[DFT-r2SCAN] VMoNi2 (space group P4/mmm): vanadium 3d density of states at the Fermi energy per eV per vanadium atom = 0.71, molybdenum 4d density of states at the Fermi energy per eV per molybdenum atom = 0.71, nickel 3d density of states at the Fermi energy per eV per nickel atom = 0.61
[r2SCAN+rVV10] Rb3LaTb2Se6 (space group C2/m): effective mass of holes in the a direction = 0.62 mₑ, hole effective mass along the b axis = 0.63 mₑ, effective mass of holes along c* = 3.5 mₑ
[DFT-r2SCAN] SrMg2Si2 (space group P21/m): shortest Si–Si distance = 2.54 Å, minimum magnesium–silicon bond distance d_min = 2.64 Å, minimum strontium–silicon bond distance d_min = 3.26 Å
[r2SCAN shifted to the HSE06 gap] La(SO4)(OH) (space group P2_1/c): refractive index at 589 nm at 26° to the c axis = 1.69, n (λ = 589 nm, E at 48° to a) = 1.71, refractive index at 589 nm for light polarized along b = 1.71
[DFT-r2SCAN] Zr2ZnGe2 (space group C2/m): DOS at the Fermi level = 0.23 per eV per atom
[DFT-r2SCAN] Zr6MoBi2 (space group P-62m): elastic stiffness constant C11 = 159 GPa, elastic stiffness constant C12 = 102 GPa, elastic stiffness constant C13 = 71.2 GPa, elastic stiffness constant C33 = 151 GPa, elastic stiffness constant C44 = 65.7 GPa
[DFT-HSE06] ZnMn2O4 (space group I4_1/a): largest magnitude of the magnetisation integrated over one Mn-centred atomic sphere = 3.32 μ_B
[r2SCAN+rVV10] RbAtF (space group I4/mmm): cell volume per atom = 31.1 Å³/atom
[r2SCAN+rVV10] Hg3PI3 (space group Pm): electron effective mass m* = 0.15 mₑ
[DFT-r2SCAN] BaMg2Ga6 (space group Immm): barium 5d density of states at the Fermi energy per eV per barium atom = 0.26, gallium 4s density of states at the Fermi energy per eV per gallium atom = 0.030, gallium 4p density of states at the Fermi energy per eV per gallium atom = 0.32
[DFT-r2SCAN] NdHO (space group P4/nmm): average QTAIM atomic volume of Nd = 17.6 Å³, average QTAIM atomic volume of O = 15.6 Å³, average QTAIM atomic volume of H = 10.2 Å³
[DFT-r2SCAN] Pt2HfGa (space group Fm-3m): average QTAIM atomic volume of Pt = 20.8 Å³, average QTAIM atomic volume of Hf = 12.0 Å³, average QTAIM atomic volume of Ga = 12.6 Å³
[r2SCAN+U] K2AcPuO6 (space group P21/c): cell volume per atom = 17.1 Å³/atom
[DFT-HSE06] Tl3Tb2YS6 (space group C2/m) (remark: 4f levels left out): theoretical bandgap = 2.10 eV
[r2SCAN with spin–orbit coupling] Fe15Co (space group Pm-3m): m_orb(Co) for M ∥ a = 0.067 μ_B
[r2SCAN+rVV10] LaAgTe2 (space group P-42_1m): ΔE_hull = 85 meV/atom, cohesive energy = 4.25 eV/atom, ρ = 6.33 g/cm³, formation energy per atom including spin-orbit coupling = -1.139 eV/atom
[DFT-r2SCAN] AgInMoO5 (space group C2/c): EFG V_zz (Ag) = -10.3 ×10²¹ V/m², quadrupole asymmetry parameter for silver = 0.86, EFG V_zz (In) = -26.6 ×10²¹ V/m², quadrupole asymmetry parameter for indium = 0.12, magnitude of the In quadrupole coupling constant = 497 MHz, max. NQR freq. (In) = 82.7 MHz
[r2SCAN+U+rVV10 shifted to the HSE06 gap] α-VO(SO4) (space group P4/n): index of refraction at 589 nm for light polarized perpendicular to the c-axis = 1.82, index of refraction along c at a wavelength of 589 nm = 2.04; vs lab value: VO(SO4) (phase not stated): refractive index = 1.778 (at 589 nm, middle principal value), refractive index = 1.845 (at 589 nm, greatest principal value)
[DFT-r2SCAN] Ba4Sn2F (space group I4/mmm): Fermi-level density of states g(E_F) in the presence of SOC = 0.57 per eV per atom
[DFT-r2SCAN] Bi6TiV2O16 (space group C2): cell volume per atom = 14.5 Å³/atom
[r2SCAN+U+rVV10] WCl5 (space group C2/m): magnetic moment per atom = 0.17 μ_B/atom
[DFT-r2SCAN] TiTaInC (space group P-3m1): mean Bader charge on titanium atoms = 1.48 e, mean Bader charge on tantalum atoms = 1.24 e, mean Bader charge on indium atoms = -0.63 e, mean Bader charge on carbon atoms = -2.08 e
[r2SCAN+rVV10] PbZn2Br6 (space group C2/c): theoretical lowest direct bandgap including spin-orbit interaction = 3.06 eV
[DFT-r2SCAN] CaB12 (space group Fm-3m): interband transition threshold = 0.64 eV, fraction of incident sunlight absorbed by an opaque specimen = 59 %, visible light transmittance of a 10 nm film = 40 %, average interband ε₂ between 800 and 2500 nm = 9.0